{"compound": "InNbP2O8", "space_group": "C2/m", "method": "r2SCAN meta-GGA", "photon energy at which the absorption coefficient reaches 10 μm⁻¹ [eV]": 3.652, "reflectance (589 nm) [%]": 12.54, "index of refraction n for 589 nm light": 2.096, "k at 589 nm": 0.016, "index of refraction n for 193 nm light": 1.591, "k at 193 nm": 1.041}
{"compound": "KNaLiAg3P2", "space_group": "R3m", "system": "on the lattice of KNaLiAu3P2", "method": "SOGGA11-X", "photon energy at which the absorption coefficient reaches 10 μm⁻¹ [eV]": 3.062, "index of refraction n for 589 nm light": 2.860, "index of refraction n for 193 nm light": 1.520, "k at 193 nm": 2.083}